DFT results

Li2BaSiS4 [I-42m] was studied in HSE, where its calculated smallest direct band-gap energy E_g,dir equals 3.71 eV and its calculated energy gap including spin-orbit interaction equals 3.71 eV.
NbTi5Sb2 [P-4m2] was studied in r²SCAN, where its elastic constant C11 equals 250 GPa, its elastic constant C12 equals 58.7 GPa, its elastic constant C13 equals 71.1 GPa, its elastic constant C33 equals 254 GPa, its elastic constant C44 equals 49.4 GPa and its elastic constant C66 equals 48.6 GPa.
Within HSE, C2H6ClN5O4 [P-1] is found to have a calculated smallest direct band-gap energy E_g,dir of 5.76 eV and a calculated energy gap including spin-orbit interaction of 5.69 eV.
Within r²SCAN, NpAg2K2S4 [C2/m] is found to have a V/N of 24 Å^3/atom.
Within r²SCAN, Sr2Au2In [P4/mbm] is found to have a V/N of 28 Å^3/atom.
W2Ca2SrBa3O12 [P1] was studied in r²SCAN, where its energy separation between the two highest valence bands equals 0.00 eV.
Within r²SCAN, Pd7Ca2P4 [Pmn21] is found to have a d_NN(Pd–P) of 2.28 Å and a d_NN(Ca–P) of 2.97 Å.
NiRu3Al4 [Pmmm] was studied in r²SCAN, where its plasma frequency equals 5.28 eV, its √⟨v_F²⟩ equals 5.26 ×10⁵ m/s, its product of electrical resistivity ρ and carrier mean free path λ equals 11.3 ×10⁻¹⁶ Ω m², its smallest intraband plasma frequency equals 4.78 eV, its largest principal plasma frequency equals 5.75 eV and its ρλ product along the best axis equals 10.1 ×10⁻¹⁶ Ω m².
Within r²SCAN, dialuminum trisulfide [Fddd] is found to have an average electron effective mass of 0.56 m_0.
C34H32CoN6O6 [P-1] was studied in HSE, where its calculated electronic band gap equals 2.2 eV.
Zr2TaC2 [C2/c] was studied in r²SCAN, where its imaginary part of the interband dielectric function at 0.5 eV equals 43, its imaginary part of the interband dielectric function at 0.75 eV equals 32, its imaginary part of the interband dielectric function at 1 eV equals 23, its imaginary part of the interband dielectric function at 1.25 eV equals 19, its imaginary part of the interband dielectric function at 1.5 eV equals 17 and its imaginary part of the interband dielectric function at 2 eV equals 15.
Y3Mg3Ir2Zn [P-62m] was studied in r²SCAN, where its Y 4d PDOS at E_F (states/eV/Y atom) equals 0.84, its Ir 5d PDOS at E_F (states/eV/Ir atom) equals 0.28 and its Zn 3d PDOS at E_F (states/eV/Zn atom) equals 0.007.